Relaxed structures from a DFT study of As on Si's site at the C core of the basal 90° Shockley partial in SiC (P63mc)

They can include metastable forms and reference structures, such as a clean host or a free molecule. Learned potentials proposed many of the starting structures, and made any amorphous part.

The defect in the dipole's cell (AsC448Si447, net moment 1 μB), relaxed in r2SCAN:
896
Lattice="19.5304 -20.1947 -1.4829 17.7455 20.1947 1.5496 0 0 12.3107" pbc="T T T"
C 7.012 -2.972 -0.087
Si 5.32 -2.284 -0.102
C 19.107 -17.969 -0.026
Si 20.898 -17.342 -0.029
C 15.692 -15.424 -0.006
C 20.986 -15.45 -0.007
Si 17.462 -14.801 -0.003
Si 22.773 -14.821 -0.001
C 17.501 -12.908 0.016
C 22.816 -12.919 0.023
Si 15.736 -12.278 0.018
Si 21.041 -12.283 0.022
Si 26.389 -12.306 0.046
C 10.429 -10.418 0.025
C 15.737 -10.397 0.035
C 21.053 -10.389 0.039
Si 13.963 -9.783 0.035
Si 19.272 -9.759 0.041
Si 24.619 -9.741 0.047
C 8.648 -7.954 0.005
Si 10.422 -7.365 0.038
C 31.815 -5.315 0.032
Si 6.935 -4.862 -0.033
Si 28.18 -4.562 0.04
C 33.741 -2.811 0.002
C 28.171 -2.593 0.014
Si 31.969 -2.145 -0.007
C 26.4 -10.393 0.051
C 13.942 -7.902 0.052
C 19.25 -7.863 0.058
C 24.616 -7.827 0.06
C 29.973 -7.821 0.052
Si 15.697 -7.261 0.06
Si 21.022 -7.228 0.062
Si 26.4 -7.169 0.062
C 10.414 -5.512 0.063
C 15.644 -5.376 0.083
C 20.967 -5.338 0.08
C 26.384 -5.252 0.073
Si 12.143 -4.826 0.083
Si 17.393 -4.728 0.085
Si 22.738 -4.688 0.085
C 12.087 -2.937 0.13
C 17.275 -2.835 0.107
C 22.616 -2.798 0.107
Si 15.484 -2.22 0.119
Si 20.792 -2.185 0.105
Si 26.216 -2.062 0.111
C 15.252 -0.334 0.146
C 20.564 -0.303 0.119
Si 18.766 0.323 0.116
Si 10.328 -2.42 0.155
C 25.812 -0.221 0.235
Si 13.433 0.279 0.195
Si 24.035 0.365 0.156
C 9.904 -0.58 0.455
C 8.345 -0.564 1.109
Si 7.892 -2.417 1.447
C 2.93 -0.319 1.417
C 29.642 -0.19 1.375
Si 4.736 0.305 1.394
C 4.936 2.187 1.434
Si 18.243 -17.332 1.515
C 23.658 -15.468 1.534
C 18.331 -15.44 1.533
Si 14.832 -14.779 1.536
Si 20.109 -14.81 1.536
Si 7.767 -7.357 1.537
C 7.78 -5.495 1.52
C 4.436 -2.878 1.451
C 31.004 -2.758 1.543
Si 2.709 -2.218 1.455
Si 34.67 -2.184 1.535
Si 29.21 -2.036 1.521
C 34.889 -0.291 1.507
Si 36.684 0.334 1.511
Si 31.416 0.384 1.464
C 31.591 2.275 1.516
Si 6.76 2.789 1.466
Si 33.359 2.88 1.525
Si 28.165 3.011 1.535
C 6.82 4.684 1.495
C 28.179 4.866 1.549
Si 29.947 5.445 1.548
Si 10.43 10.445 1.544
C 15.8 12.31 1.532
C 21.1 12.283 1.534
Si 17.583 12.931 1.529
Si 22.871 12.881 1.535
Si 12.242 12.98 1.53
C 17.645 14.824 1.508
C 22.909 14.764 1.511
Si 19.433 15.449 1.502
Si 14.099 15.488 1.508
C 19.557 17.349 1.472
Si 17.81 17.995 1.476
C 14.858 -12.895 1.554
C 20.153 -12.912 1.557
C 25.489 -12.941 1.577
Si 13.091 -12.277 1.556
Si 18.382 -12.282 1.558
Si 23.711 -12.288 1.568
C 13.089 -10.408 1.57
C 18.389 -10.393 1.576
C 23.726 -10.386 1.582
Si 11.314 -9.813 1.567
Si 16.613 -9.766 1.577
Si 21.942 -9.751 1.582
Si 27.292 -9.739 1.593
C 11.303 -7.948 1.578
C 16.588 -7.876 1.595
C 21.928 -7.849 1.598
C 27.297 -7.815 1.598
Si 13.055 -7.303 1.593
Si 18.352 -7.242 1.6
Si 23.707 -7.204 1.602
Si 29.08 -7.161 1.59
C 13.02 -5.427 1.619
C 18.294 -5.355 1.62
C 23.664 -5.308 1.618
C 29.094 -5.231 1.58
Si 9.546 -4.926 1.602
Si 14.755 -4.755 1.626
Si 20.054 -4.712 1.623
Si 30.925 -4.654 1.569
Si 25.445 -4.637 1.621
C 19.93 -2.82 1.642
C 25.346 -2.744 1.648
Si 18.126 -2.201 1.646
Si 23.484 -2.151 1.649
C 10.512 2.086 1.649
C 15.935 2.202 1.644
C 21.244 2.23 1.632
C 26.429 2.387 1.623
Si 12.312 2.774 1.646
Si 17.702 2.838 1.632
Si 22.987 2.873 1.629
C 12.237 4.674 1.602
C 17.613 4.727 1.605
C 22.919 4.76 1.602
Si 8.629 5.296 1.563
Si 14.024 5.335 1.6
Si 19.38 5.364 1.6
Si 24.666 5.424 1.591
C 8.636 7.222 1.554
C 13.991 7.241 1.577
C 19.338 7.258 1.579
C 24.642 7.298 1.576
C 29.955 7.318 1.564
Si 12.205 7.87 1.569
Si 17.559 7.88 1.576
Si 22.87 7.89 1.576
Si 28.179 7.915 1.566
C 12.206 9.78 1.551
C 17.55 9.771 1.556
C 22.856 9.765 1.561
Si 15.776 10.409 1.551
Si 21.089 10.393 1.555
Si 26.398 10.374 1.565
C 9.56 -3.09 1.666
C 14.652 -2.86 1.656
Si 12.872 -2.264 1.679
C 17.913 -0.316 1.658
C 23.199 -0.278 1.686
Si 16.106 0.309 1.675
Si 21.411 0.337 1.66
C 12.578 -0.379 1.76
Si 26.631 0.53 1.811
Si 10.722 0.188 1.894
Si 7.479 0.22 2.774
C 5.62 -0.359 2.879
Si 28.818 0.54 2.884
Si 20.898 -17.343 3.049
Si 6.934 -4.861 3.046
C 7.01 -2.981 2.994
Si 5.33 -2.259 2.978
C 32.251 -0.262 3.013
Si 2.068 0.323 2.969
Si 34.039 0.349 3.043
C 7.683 2.109 2.971
C 2.242 2.214 2.987
Si 4.048 2.834 2.986
Si 5.927 5.342 3.039
C 14.978 14.841 3.05
C 20.289 14.806 3.046
Si 22.067 15.414 3.044
Si 16.777 15.465 3.044
C 16.9 17.363 3.02
C 19.106 -17.969 3.051
C 15.692 -15.424 3.072
C 20.985 -15.45 3.071
Si 17.462 -14.801 3.075
Si 22.774 -14.821 3.077
C 17.501 -12.908 3.094
C 22.816 -12.919 3.101
Si 15.736 -12.278 3.096
Si 21.041 -12.283 3.1
Si 26.39 -12.307 3.124
C 10.429 -10.418 3.103
C 15.737 -10.397 3.112
C 21.053 -10.389 3.117
C 26.4 -10.393 3.128
Si 13.963 -9.783 3.113
Si 19.272 -9.759 3.118
Si 24.619 -9.741 3.125
C 8.648 -7.953 3.082
C 13.942 -7.902 3.129
C 19.25 -7.863 3.136
C 24.616 -7.827 3.138
C 29.973 -7.821 3.13
Si 10.422 -7.363 3.116
Si 15.697 -7.261 3.137
Si 21.023 -7.228 3.14
Si 26.4 -7.169 3.14
C 10.413 -5.51 3.139
C 31.815 -5.315 3.11
Si 28.18 -4.562 3.117
C 33.741 -2.811 3.08
C 28.171 -2.593 3.091
Si 31.969 -2.145 3.071
C 34.21 2.24 3.061
C 29.009 2.396 3.057
Si 9.549 2.699 3.142
Si 30.765 2.938 3.06
C 9.528 4.628 3.118
C 14.934 4.711 3.145
C 20.273 4.738 3.143
C 25.545 4.828 3.131
C 30.814 4.816 3.083
Si 11.323 5.302 3.132
Si 16.711 5.354 3.14
Si 22.032 5.378 3.138
Si 27.301 5.459 3.097
C 11.31 7.223 3.109
C 16.67 7.253 3.117
C 21.995 7.267 3.118
C 27.294 7.324 3.104
Si 9.532 7.872 3.095
Si 14.886 7.875 3.113
Si 20.22 7.881 3.115
Si 25.52 7.906 3.112
C 9.537 9.792 3.083
C 14.882 9.773 3.093
C 20.207 9.767 3.097
C 25.511 9.771 3.105
Si 13.105 10.42 3.087
Si 18.438 10.402 3.091
Si 23.738 10.381 3.097
C 13.127 12.33 3.072
C 18.457 12.299 3.071
C 23.739 12.258 3.079
Si 14.919 12.946 3.068
Si 20.233 12.915 3.069
C 15.644 -5.376 3.16
C 20.967 -5.338 3.158
C 26.384 -5.252 3.151
Si 12.142 -4.824 3.161
Si 17.393 -4.728 3.163
Si 22.738 -4.688 3.162
C 12.085 -2.936 3.207
C 17.275 -2.835 3.184
C 22.616 -2.798 3.185
Si 10.326 -2.412 3.236
Si 15.483 -2.22 3.197
Si 20.792 -2.185 3.183
Si 26.216 -2.062 3.189
C 15.251 -0.334 3.223
C 20.564 -0.303 3.197
Si 18.765 0.323 3.194
Si 24.035 0.365 3.234
C 13.244 2.171 3.196
C 18.601 2.216 3.174
C 23.861 2.259 3.172
Si 15.022 2.82 3.179
Si 20.356 2.85 3.168
Si 25.571 2.96 3.16
C 25.812 -0.221 3.313
Si 13.431 0.279 3.273
C 9.898 -0.575 3.526
C 8.312 -0.563 4.175
C 4.438 -2.877 4.527
Si 7.892 -2.398 4.52
Si 2.712 -2.215 4.532
C 2.934 -0.318 4.494
C 29.642 -0.19 4.453
Si 4.753 0.296 4.452
Si 31.416 0.384 4.542
C 4.938 2.185 4.511
Si 6.773 2.776 4.524
C 18.011 19.892 4.531
Si 18.243 -17.332 4.593
C 23.658 -15.469 4.611
C 18.331 -15.44 4.611
Si 14.832 -14.779 4.614
Si 20.108 -14.81 4.613
C 14.858 -12.894 4.632
C 20.152 -12.912 4.634
Si 13.091 -12.277 4.633
Si 18.382 -12.282 4.636
Si 23.712 -12.289 4.645
C 13.088 -10.408 4.648
Si 11.314 -9.812 4.645
Si 7.767 -7.357 4.615
C 7.78 -5.497 4.598
Si 30.925 -4.654 4.646
C 31.004 -2.758 4.62
Si 34.67 -2.184 4.613
Si 29.21 -2.036 4.599
C 34.889 -0.291 4.585
Si 36.684 0.334 4.589
C 31.591 2.275 4.593
Si 33.359 2.88 4.602
Si 28.165 3.011 4.613
C 6.82 4.679 4.573
C 28.179 4.866 4.627
Si 8.628 5.294 4.639
Si 29.947 5.445 4.626
C 8.636 7.222 4.632
C 29.955 7.318 4.642
Si 12.205 7.869 4.646
Si 28.179 7.915 4.644
C 12.206 9.78 4.628
C 17.55 9.771 4.634
C 22.856 9.765 4.638
Si 10.43 10.445 4.621
Si 15.776 10.409 4.628
Si 21.089 10.393 4.632
Si 26.398 10.374 4.643
C 15.8 12.31 4.609
C 21.1 12.282 4.612
Si 17.583 12.931 4.606
Si 22.871 12.881 4.613
Si 12.242 12.98 4.608
C 17.645 14.824 4.586
C 22.909 14.761 4.59
Si 19.433 15.449 4.581
Si 14.099 15.488 4.586
C 19.557 17.349 4.55
Si 17.81 17.995 4.554
C 25.489 -12.942 4.655
C 18.389 -10.393 4.654
C 23.726 -10.386 4.66
Si 16.613 -9.766 4.655
Si 21.942 -9.751 4.66
Si 27.292 -9.739 4.67
C 11.302 -7.947 4.655
C 16.588 -7.875 4.673
C 21.928 -7.849 4.676
C 27.297 -7.814 4.676
Si 13.055 -7.302 4.67
Si 18.352 -7.242 4.678
Si 23.707 -7.204 4.68
Si 29.08 -7.161 4.668
C 13.019 -5.426 4.696
C 18.294 -5.355 4.698
C 23.664 -5.308 4.696
C 29.094 -5.231 4.658
Si 9.544 -4.923 4.679
Si 14.754 -4.754 4.704
Si 20.054 -4.712 4.701
Si 25.445 -4.637 4.698
C 9.558 -3.089 4.743
C 14.651 -2.86 4.734
C 19.93 -2.82 4.72
C 25.346 -2.744 4.726
Si 18.126 -2.201 4.724
Si 23.484 -2.151 4.727
C 17.912 -0.316 4.736
Si 21.41 0.337 4.738
C 10.509 2.085 4.725
C 15.935 2.202 4.722
C 21.244 2.23 4.71
C 26.429 2.387 4.701
Si 12.306 2.773 4.723
Si 17.701 2.837 4.71
Si 22.987 2.873 4.707
C 12.236 4.674 4.68
C 17.613 4.727 4.683
C 22.919 4.76 4.68
Si 14.023 5.334 4.678
Si 19.38 5.364 4.678
Si 24.666 5.424 4.669
C 13.991 7.241 4.654
C 19.338 7.258 4.657
C 24.642 7.298 4.654
Si 17.559 7.88 4.653
Si 22.87 7.89 4.654
Si 12.871 -2.262 4.756
C 12.575 -0.378 4.838
C 23.199 -0.278 4.764
Si 16.105 0.309 4.753
Si 26.631 0.53 4.889
Si 10.709 0.186 4.966
Si 7.489 0.208 5.822
C 5.621 -0.361 5.956
Si 2.071 0.322 6.043
Si 28.818 0.54 5.962
C 7.685 2.105 6.047
C 19.107 -17.969 6.129
Si 20.898 -17.343 6.125
C 15.692 -15.424 6.15
C 20.985 -15.45 6.148
Si 6.934 -4.859 6.121
C 7.011 -2.982 6.069
Si 5.332 -2.257 6.053
Si 31.969 -2.145 6.148
C 32.251 -0.262 6.091
Si 34.039 0.349 6.12
C 2.243 2.214 6.065
C 34.21 2.24 6.139
C 29.009 2.396 6.135
Si 4.051 2.831 6.058
Si 30.765 2.938 6.138
Si 5.929 5.339 6.113
C 13.127 12.33 6.149
C 18.458 12.299 6.149
Si 14.919 12.946 6.145
Si 20.233 12.915 6.146
C 14.977 14.841 6.127
C 20.29 14.806 6.124
Si 22.068 15.417 6.12
Si 16.777 15.465 6.122
C 16.9 17.363 6.098
Si 17.461 -14.802 6.153
Si 22.774 -14.821 6.153
C 17.501 -12.908 6.172
C 22.816 -12.919 6.178
Si 15.736 -12.278 6.173
Si 21.041 -12.283 6.177
Si 26.39 -12.306 6.2
C 10.429 -10.418 6.181
C 15.737 -10.397 6.19
C 21.053 -10.389 6.195
C 26.4 -10.393 6.206
Si 13.963 -9.783 6.19
Si 19.272 -9.759 6.196
Si 24.619 -9.741 6.203
C 8.649 -7.954 6.16
C 13.942 -7.902 6.207
C 19.25 -7.863 6.214
C 24.616 -7.827 6.216
C 29.973 -7.821 6.207
Si 10.421 -7.363 6.193
Si 15.697 -7.261 6.215
Si 21.023 -7.228 6.218
Si 26.4 -7.169 6.217
C 10.413 -5.51 6.216
C 15.644 -5.376 6.238
C 20.967 -5.338 6.236
C 26.384 -5.252 6.228
C 31.815 -5.316 6.187
Si 12.141 -4.823 6.238
Si 17.393 -4.728 6.241
Si 22.738 -4.688 6.24
Si 28.18 -4.562 6.195
C 33.741 -2.811 6.157
C 28.171 -2.593 6.169
C 23.861 2.259 6.25
Si 9.546 2.697 6.216
Si 20.356 2.85 6.245
Si 25.571 2.96 6.238
C 9.528 4.628 6.195
C 14.934 4.711 6.222
C 20.273 4.738 6.221
C 25.545 4.828 6.209
C 30.814 4.816 6.161
Si 11.322 5.301 6.209
Si 16.711 5.354 6.217
Si 22.032 5.378 6.215
Si 27.301 5.459 6.174
C 11.31 7.222 6.187
C 16.67 7.253 6.195
C 21.995 7.267 6.196
C 27.294 7.324 6.181
Si 9.532 7.872 6.172
Si 14.886 7.875 6.19
Si 20.22 7.881 6.193
Si 25.52 7.906 6.19
C 9.537 9.792 6.16
C 14.882 9.773 6.17
C 20.207 9.767 6.174
C 25.511 9.771 6.183
Si 13.105 10.42 6.165
Si 18.438 10.402 6.169
Si 23.738 10.381 6.175
C 23.74 12.257 6.156
C 12.084 -2.935 6.285
C 17.275 -2.835 6.262
C 22.616 -2.798 6.262
Si 10.324 -2.411 6.311
Si 15.483 -2.22 6.274
Si 20.792 -2.185 6.26
Si 26.216 -2.062 6.267
C 15.25 -0.334 6.301
C 20.563 -0.303 6.274
Si 13.429 0.279 6.348
Si 18.765 0.323 6.272
Si 24.035 0.365 6.312
C 13.243 2.171 6.273
C 18.601 2.216 6.251
Si 15.021 2.82 6.256
C 25.812 -0.221 6.391
C 9.895 -0.575 6.607
C 8.31 -0.562 7.248
C 29.642 -0.19 7.53
Si 4.754 0.294 7.519
C 4.438 -2.877 7.604
Si 7.891 -2.4 7.591
Si 2.712 -2.216 7.608
C 2.934 -0.318 7.572
Si 31.416 0.384 7.62
C 4.939 2.184 7.588
Si 6.774 2.774 7.591
C 19.557 17.349 7.628
Si 17.811 17.995 7.631
C 18.012 19.892 7.608
Si 18.243 -17.332 7.67
C 23.658 -15.468 7.688
C 18.331 -15.44 7.688
Si 14.832 -14.779 7.692
Si 20.109 -14.81 7.691
C 14.858 -12.895 7.709
C 20.152 -12.912 7.712
C 25.489 -12.94 7.732
Si 13.091 -12.277 7.711
Si 18.382 -12.282 7.714
Si 23.711 -12.288 7.722
C 13.089 -10.408 7.725
C 18.389 -10.393 7.731
C 23.726 -10.386 7.737
Si 11.314 -9.812 7.722
Si 16.613 -9.766 7.733
Si 21.942 -9.75 7.737
Si 27.292 -9.739 7.748
C 11.303 -7.948 7.732
Si 7.768 -7.358 7.692
Si 13.055 -7.303 7.747
Si 29.08 -7.161 7.745
C 7.781 -5.498 7.674
C 29.094 -5.231 7.735
Si 30.925 -4.654 7.724
C 31.004 -2.758 7.698
Si 34.67 -2.184 7.69
Si 29.21 -2.036 7.677
C 34.888 -0.291 7.662
Si 36.684 0.334 7.666
C 31.591 2.275 7.671
Si 33.359 2.88 7.68
Si 28.165 3.011 7.691
C 6.821 4.678 7.65
C 28.179 4.866 7.705
Si 8.628 5.293 7.715
Si 24.666 5.424 7.747
Si 29.947 5.445 7.704
C 8.636 7.222 7.71
C 13.991 7.241 7.732
C 19.338 7.258 7.734
C 24.642 7.298 7.732
C 29.955 7.318 7.72
Si 12.205 7.869 7.724
Si 17.559 7.88 7.731
Si 22.87 7.889 7.731
Si 28.179 7.915 7.722
C 12.206 9.78 7.706
C 17.55 9.771 7.711
C 22.856 9.765 7.716
Si 10.43 10.445 7.699
Si 15.776 10.409 7.706
Si 21.089 10.393 7.71
Si 26.398 10.374 7.72
C 15.8 12.31 7.687
C 21.1 12.282 7.689
Si 17.584 12.931 7.684
Si 22.871 12.882 7.69
Si 12.242 12.98 7.686
C 17.645 14.824 7.664
C 22.909 14.762 7.666
Si 19.433 15.45 7.658
Si 14.099 15.488 7.663
C 16.588 -7.875 7.751
C 21.928 -7.849 7.754
C 27.297 -7.815 7.753
Si 18.352 -7.242 7.755
Si 23.707 -7.204 7.757
C 13.02 -5.426 7.773
C 18.294 -5.355 7.775
C 23.664 -5.308 7.774
Si 9.544 -4.924 7.756
Si 14.754 -4.754 7.781
Si 20.054 -4.712 7.778
Si 25.445 -4.637 7.776
C 9.558 -3.089 7.821
C 14.651 -2.86 7.811
C 19.93 -2.82 7.798
C 25.346 -2.744 7.804
Si 12.872 -2.262 7.832
Si 18.126 -2.201 7.801
Si 23.484 -2.151 7.804
C 17.912 -0.316 7.814
C 23.199 -0.278 7.841
Si 16.105 0.309 7.83
Si 21.411 0.337 7.815
C 10.51 2.086 7.803
C 15.935 2.202 7.799
C 21.244 2.23 7.788
C 26.429 2.387 7.778
Si 12.307 2.773 7.799
Si 17.701 2.837 7.787
Si 22.987 2.873 7.784
C 12.237 4.674 7.757
C 17.613 4.727 7.76
C 22.919 4.76 7.757
Si 14.023 5.335 7.755
Si 19.38 5.364 7.755
C 12.575 -0.378 7.915
Si 10.713 0.189 8.04
Si 26.631 0.53 7.967
Si 7.48 0.214 8.867
C 5.622 -0.361 9.034
Si 28.818 0.54 9.039
C 7.009 -2.988 9.141
Si 5.331 -2.26 9.128
Si 2.067 0.322 9.116
C 7.685 2.102 9.127
C 2.242 2.214 9.142
Si 4.049 2.833 9.13
C 19.107 -17.969 9.207
Si 20.898 -17.342 9.203
C 15.692 -15.424 9.227
C 20.986 -15.45 9.226
Si 17.462 -14.801 9.23
Si 22.773 -14.821 9.231
C 17.501 -12.908 9.249
C 8.648 -7.954 9.238
Si 6.933 -4.865 9.196
C 33.741 -2.811 9.235
C 28.171 -2.593 9.247
Si 31.969 -2.145 9.226
C 32.251 -0.262 9.168
Si 34.039 0.349 9.198
C 34.21 2.24 9.217
C 29.009 2.396 9.213
Si 30.764 2.938 9.215
C 30.814 4.816 9.238
Si 5.927 5.343 9.186
Si 9.532 7.872 9.249
C 9.537 9.792 9.238
C 14.882 9.773 9.248
Si 13.105 10.42 9.242
Si 18.438 10.402 9.247
C 13.127 12.33 9.227
C 18.457 12.299 9.226
C 23.74 12.257 9.234
Si 14.919 12.946 9.223
Si 20.233 12.915 9.224
C 14.977 14.841 9.205
C 20.289 14.806 9.201
Si 22.068 15.417 9.196
Si 16.777 15.465 9.199
C 16.899 17.363 9.175
C 22.816 -12.919 9.256
Si 15.736 -12.278 9.251
Si 21.04 -12.283 9.255
Si 26.389 -12.306 9.278
C 10.429 -10.418 9.258
C 15.737 -10.397 9.268
C 21.053 -10.389 9.272
C 26.4 -10.393 9.283
Si 13.963 -9.783 9.268
Si 19.272 -9.759 9.274
Si 24.619 -9.741 9.28
C 13.942 -7.902 9.284
C 19.25 -7.863 9.291
C 24.616 -7.827 9.293
C 29.973 -7.821 9.285
Si 10.422 -7.364 9.27
Si 15.697 -7.261 9.292
Si 21.022 -7.228 9.295
Si 26.4 -7.169 9.295
C 10.414 -5.512 9.293
C 15.644 -5.376 9.315
C 20.967 -5.338 9.313
C 26.384 -5.252 9.306
C 31.815 -5.315 9.265
Si 12.143 -4.826 9.315
Si 17.393 -4.728 9.318
Si 22.738 -4.688 9.318
Si 28.18 -4.562 9.273
C 17.275 -2.835 9.34
C 22.616 -2.798 9.34
Si 20.792 -2.185 9.338
Si 26.216 -2.062 9.344
Si 18.765 0.323 9.349
C 18.601 2.216 9.329
C 23.861 2.259 9.327
Si 9.55 2.699 9.292
Si 15.022 2.82 9.334
Si 20.356 2.85 9.323
Si 25.571 2.96 9.316
C 9.528 4.628 9.273
C 14.934 4.711 9.3
C 20.273 4.738 9.298
C 25.545 4.828 9.286
Si 11.323 5.302 9.286
Si 16.711 5.354 9.295
Si 22.032 5.378 9.293
Si 27.301 5.459 9.252
C 11.31 7.222 9.265
C 16.67 7.253 9.273
C 21.995 7.267 9.273
C 27.294 7.324 9.259
Si 14.886 7.875 9.268
Si 20.22 7.881 9.27
Si 25.52 7.906 9.267
C 20.207 9.767 9.252
C 25.511 9.771 9.26
Si 23.738 10.38 9.252
C 12.088 -2.937 9.363
Si 10.33 -2.42 9.387
Si 15.484 -2.22 9.352
C 15.251 -0.334 9.379
C 20.564 -0.303 9.352
Si 13.431 0.279 9.424
Si 24.035 0.365 9.39
C 13.244 2.171 9.351
C 25.812 -0.221 9.469
C 9.896 -0.577 9.691
C 8.339 -0.609 10.25
C 2.93 -0.319 10.648
C 29.642 -0.19 10.608
Si 4.736 0.302 10.578
Si 18.243 -17.332 10.748
C 4.436 -2.879 10.679
Si 7.896 -2.436 10.662
Si 2.708 -2.218 10.685
C 34.889 -0.291 10.74
Si 36.684 0.334 10.744
Si 31.416 0.384 10.697
C 4.938 2.186 10.665
C 31.591 2.275 10.749
Si 6.762 2.794 10.65
C 6.82 4.685 10.726
C 17.645 14.824 10.741
C 22.908 14.76 10.743
Si 19.433 15.449 10.735
Si 14.099 15.488 10.741
C 19.557 17.348 10.705
Si 17.81 17.995 10.708
C 18.011 19.892 10.686
C 23.658 -15.468 10.766
C 18.331 -15.44 10.766
Si 14.832 -14.779 10.769
Si 20.109 -14.81 10.769
C 14.858 -12.895 10.787
C 20.153 -12.912 10.79
C 25.489 -12.941 10.81
Si 13.091 -12.277 10.789
Si 18.382 -12.282 10.791
Si 23.711 -12.288 10.8
C 13.089 -10.408 10.803
C 18.389 -10.393 10.809
C 23.726 -10.386 10.815
Si 11.314 -9.812 10.8
Si 16.613 -9.766 10.81
Si 21.942 -9.751 10.815
Si 27.292 -9.739 10.826
C 11.303 -7.948 10.81
C 16.588 -7.876 10.828
C 21.928 -7.849 10.831
C 27.297 -7.815 10.831
Si 7.767 -7.358 10.77
Si 13.055 -7.303 10.825
Si 18.352 -7.242 10.833
Si 23.707 -7.204 10.835
Si 29.08 -7.161 10.823
C 7.78 -5.496 10.753
C 29.094 -5.231 10.813
Si 9.548 -4.932 10.834
Si 30.925 -4.654 10.802
C 31.004 -2.758 10.776
Si 34.67 -2.184 10.768
Si 29.21 -2.036 10.754
Si 33.359 2.88 10.758
Si 28.165 3.011 10.768
C 12.237 4.674 10.835
C 17.613 4.727 10.838
C 22.919 4.76 10.835
C 28.179 4.866 10.782
Si 8.629 5.296 10.791
Si 14.024 5.335 10.833
Si 19.38 5.364 10.833
Si 24.666 5.424 10.824
Si 29.947 5.445 10.781
C 8.637 7.222 10.787
C 13.991 7.241 10.81
C 19.338 7.258 10.812
C 24.642 7.298 10.809
C 29.955 7.318 10.797
Si 12.205 7.87 10.801
Si 17.559 7.88 10.808
Si 22.87 7.889 10.809
Si 28.179 7.915 10.799
C 12.206 9.78 10.784
C 17.55 9.771 10.789
C 22.856 9.765 10.794
Si 10.43 10.445 10.776
Si 15.776 10.409 10.784
Si 21.089 10.393 10.788
Si 26.398 10.374 10.798
C 15.8 12.31 10.765
C 21.099 12.282 10.767
Si 17.583 12.931 10.761
Si 22.87 12.88 10.767
Si 12.242 12.98 10.763
C 13.02 -5.427 10.851
C 18.294 -5.355 10.853
C 23.664 -5.308 10.851
Si 14.755 -4.755 10.859
Si 20.054 -4.712 10.856
Si 25.445 -4.637 10.854
C 9.565 -3.098 10.898
C 14.652 -2.861 10.889
C 19.93 -2.82 10.875
C 25.346 -2.744 10.881
Si 12.874 -2.266 10.911
Si 18.126 -2.201 10.879
Si 23.484 -2.151 10.882
C 17.913 -0.316 10.891
C 23.199 -0.278 10.919
Si 16.106 0.309 10.907
Si 21.411 0.337 10.893
C 10.512 2.083 10.881
C 15.935 2.202 10.877
C 21.244 2.23 10.865
C 26.429 2.387 10.856
Si 12.312 2.774 10.877
Si 17.702 2.838 10.865
Si 22.987 2.873 10.862
C 12.579 -0.38 10.993
Si 26.631 0.53 11.044
Si 10.729 0.186 11.124
As 7.475 0.218 11.966
C 5.567 -0.368 12.112
Si 28.818 0.54 12.117
C 32.251 -0.262 12.246
Si 2.068 0.324 12.197
C 2.243 2.214 12.22
C 7.682 2.16 12.204
Si 4.048 2.834 12.213
Si 34.039 0.349 12.276
C 34.21 2.24 12.294
C 29.009 2.396 12.29
Si 30.765 2.938 12.293
C 30.814 4.816 12.316
Si 5.926 5.343 12.268
Si 27.301 5.459 12.33
C 11.31 7.223 12.342
C 27.294 7.324 12.337
Si 9.532 7.873 12.327
Si 14.886 7.875 12.346
Si 20.22 7.881 12.348
Si 25.52 7.906 12.345
C 9.537 9.792 12.316
C 14.882 9.773 12.326
C 20.207 9.767 12.33
C 25.511 9.771 12.338
Si 13.105 10.42 12.32
Si 18.438 10.402 12.324
Si 23.738 10.38 12.33
C 13.127 12.33 12.305
C 18.457 12.299 12.304
C 23.739 12.257 12.312
Si 14.919 12.946 12.301
Si 20.233 12.914 12.301
C 14.978 14.841 12.283
C 20.289 14.806 12.279
Si 22.067 15.413 12.272
Si 16.777 15.465 12.277
C 16.9 17.363 12.253
C 13.245 2.171 12.429
C 18.601 2.216 12.407
C 23.861 2.259 12.405
Si 9.576 2.71 12.377
Si 15.023 2.82 12.412
Si 20.357 2.85 12.401
Si 25.571 2.96 12.393
C 9.528 4.63 12.351
C 14.935 4.711 12.378
C 20.273 4.738 12.376
C 25.545 4.828 12.364
Si 11.326 5.304 12.365
Si 16.711 5.354 12.373
Si 22.032 5.378 12.371
C 16.67 7.253 12.35
C 21.995 7.267 12.351
C 18.012 19.892 13.764
